FeRhS4 (P2_1/c) | derived from the RPA on formation and cohesion (on r2SCAN's orbitals) | −ΔHf per unit mass (RPA): 0.963 kJ/g
HfCoAs (Pnma) | derived from the RPA on formation and cohesion (on r2SCAN's orbitals) | −ΔHf per unit mass (RPA): 0.755 kJ/g